1. Ge on Ga's site with added H near the interface of Al2O3 on cation-terminated In0.5Ga0.5As(001), 3.6 Å into the In0.5Ga0.5As from interface 1, the upper cation-terminated (001) face of In0.5Ga0.5As against Al2O3: HISS (remark: one site in one model; a metastable level in HSE06; the same calculation in HSE06 missed its lab check) transition level above valence band of In0.5Ga0.5As (+1/0) 0.35 eV